Calculated properties

* α-GeTe (R3m), point defect Ag_Ge, best-case growth conditions for incorporation, μ_Ag = -0.12 eV and μ_Ge = -0.06 eV with the elemental standard states as zero: r²SCAN+rVV10 with HSE06 band edges (remark: not checked against measurements) formation energy with Fermi level at valence band top (charge -1) 0.11 eV, formation energy with Fermi level in mid gap -0.25 eV
* In4AsP3 (P-43m), point defect O_i, ordered alloy, at the chemical-potential limit that minimizes the defect formation energy, μ_O = -3.27 eV referenced to the element: r²SCAN+rVV10 with HSE06 band edges (remark: a lower state may be missing; not checked against measurements) formation energy with Fermi level at valence band top (charge +2) 2.55 eV, formation energy with Fermi level at valence band top (charge 0) 1.90 eV, formation energy with Fermi level at valence band top (charge -2) 4.29 eV, formation energy with Fermi level in mid gap 1.90 eV
* tetragonal ZrO2, point defect As_Zr, best-case growth conditions for incorporation, μ_As = -0.67 eV and μ_Zr = -7.84 eV with the elemental standard states as zero: r²SCAN with HSE06 band edges (remark: not checked against measurements) formation energy with Fermi level at valence band top (charge +1) -2.19 eV, formation energy with Fermi level at valence band top (charge 0) 2.02 eV, formation energy with Fermi level at valence band top (charge -1) 4.59 eV, formation energy with Fermi level in mid gap 0.67 eV
* Al7BN8 (Cm), point defect Mo_B, ordered alloy, elemental reference states for all atomic chemical potentials: HSE06 hybrid DFT (remark: a hybrid suits this metal reservoir poorly; not checked against measurements) formation energy with Fermi level at valence band top (charge -1) 5.88 eV, formation energy with Fermi level at valence band top (charge -3) 15.79 eV
* zinc-blende AlSb, point defect Cr_i, Δμ_i = 0 for all elements, relative to the elemental phases: HSE06 hybrid DFT (remark: a lower state may be missing; the guest may have taken a host atom's site; a hybrid suits this metal reservoir poorly; not checked against measurements) formation energy with Fermi level at valence band top (charge -1) 3.47 eV
* β-Ga2O3 (C2/m), point defect As_i, at the chemical-potential limit giving the lowest formation energy, Δμ(As) = 0 eV (elemental reference): r²SCAN with HSE06 band edges (remark: a lower state may be missing; not checked against measurements) formation energy with Fermi level at valence band top (charge +2) -0.03 eV, formation energy with Fermi level at valence band top (charge +1) 2.59 eV, formation energy with Fermi level at valence band top (charge -1) 9.45 eV
* BN (F-43m), point defect W_i, at the chemical-potential limit giving the lowest formation energy, Δμ(W) = 0 eV (elemental reference): r²SCAN with HSE06 band edges (remark: a lower state may be missing; not converged with the cell's size; an unsure finite-size correction; not checked against measurements) formation energy with Fermi level at valence band top (charge +2) 14.86 eV
* 2H-MoSe2, point defect O_Se, best-case growth conditions for incorporation, μ_O = -3.24 eV and μ_Se = -1.13 eV with the elemental standard states as zero: r²SCAN+rVV10 with HSE06 band edges (remark: not checked against measurements) formation energy with Fermi level at valence band top (charge 0) 0.72 eV, formation energy with Fermi level in mid gap 0.72 eV
* CuAu-ordered GaAlAs2 (P-4m2), point defect Te_As, ordered alloy, under the most favorable growth conditions for the defect, Δμ_Te = -0.34 eV and Δμ_As = -0.36 eV relative to the elemental phases: r²SCAN with HSE06 band edges + a hydrogenic model with r²SCAN's band mass (remark: not converged with the cell's size; not checked against measurements) formation energy with Fermi level at valence band top (charge 0) 1.40 eV
* Si2CN4 (Aea2), Mg on Si's site, with chemical potentials relative to the elements of -3.01 eV for Mg and -2.98 eV for Si: r²SCAN with HSE06 band edges + a polaron self-interaction correction (remark: the host itself is unstable; the chemical potentials are unsure; not converged with the cell's size; not checked against measurements) formation energy with Fermi level at valence band top (charge -1) 5.42 eV
* Te-I, point defect Al_i, at the chemical-potential limit giving the lowest formation energy, Δμ(Al) = -1.34 eV (elemental reference): r²SCAN+rVV10 with HSE06 band edges (remark: an unsure finite-size correction; a lower state may be missing; not checked against measurements) formation energy with Fermi level at valence band top (charge +3) 1.23 eV, formation energy with Fermi level at valence band top (charge +2) 1.51 eV, formation energy with Fermi level at valence band top (charge +1) 1.74 eV, formation energy with Fermi level at valence band top (charge 0) 2.20 eV, formation energy with Fermi level at valence band top (charge -1) 2.84 eV, formation energy with Fermi level in mid gap 2.04 eV
* HfO2 (Pca21), point defect Mo_Hf, best-case growth conditions for incorporation, μ_Mo = 0 eV and μ_Hf = -5.01 eV with the elemental standard states as zero: r²SCAN with HSE06 band edges (remark: not checked against measurements) formation energy with Fermi level at valence band top (charge -4) 20.59 eV, formation energy with Fermi level in mid gap 0.81 eV
* α-quartz GeO2, point defect P_O, Δμ_i = 0 for all elements, relative to the elemental phases: HSE06 hybrid DFT (remark: an unsure finite-size correction; not checked against measurements) formation energy with Fermi level at valence band top (charge +5) -6.31 eV
* CaF2 (Fm-3m), point defect P_F, best-case growth conditions for incorporation, μ_P = -0.14 eV and μ_F = -5.08 eV with the elemental standard states as zero: r²SCAN with HSE06 band edges (remark: an unsure finite-size correction; not checked against measurements) formation energy with Fermi level at valence band top (charge +6) -14.36 eV, formation energy with Fermi level at valence band top (charge +5) -11.96 eV, formation energy with Fermi level at valence band top (charge +4) -11.30 eV, formation energy with Fermi level at valence band top (charge +3) -7.37 eV
* 2H-WS2 (P63/mmc), point defect Li_W, best-case growth conditions for incorporation, μ_Li = -2.27 eV and μ_W = -2.74 eV with the elemental standard states as zero: r²SCAN+rVV10 with HSE06 band edges (remark: not checked against measurements) formation energy with Fermi level at valence band top (charge +1) 3.65 eV, formation energy with Fermi level at valence band top (charge 0) 3.55 eV, formation energy with Fermi level at valence band top (charge -1) 3.87 eV, formation energy with Fermi level at valence band top (charge -2) 4.88 eV, formation energy with Fermi level in mid gap 3.08 eV
* cuprite Cu2O, point defect Si_i, at the chemical-potential limit giving the lowest formation energy, Δμ(Si) = -5.92 eV (elemental reference): r²SCAN with HSE06 band edges (remark: a lower state may be missing; not checked against measurements) formation energy with Fermi level at valence band top (charge +2) 6.34 eV, formation energy with Fermi level at valence band top (charge +1) 6.86 eV, formation energy with Fermi level at valence band top (charge 0) 7.44 eV, formation energy with Fermi level at valence band top (charge -1) 8.91 eV